Computed values

We ran HSE06 hybrid DFT on a defect pair of a substitutional N impurity at the O site and a vacancy on the In sublattice (NO–VIn) in bixbyite indium oxide (charge 0, spin 1, on the In site with 6 O at a mean 2.19 Å, about C1 symmetry, nucleus: In with 5 O at 2.12 to 2.16 Å, 3.42 Å from the atom with the most spin) (remark: the isotropic part lacks core polarization) and found that its principal ¹¹⁵In hyperfine coupling constant of smallest magnitude is 21.3 MHz, its intermediate-magnitude principal value of the ¹¹⁵In hyperfine tensor is 21.8 MHz and its largest-magnitude principal value of the ¹¹⁵In hyperfine tensor is 31.0 MHz.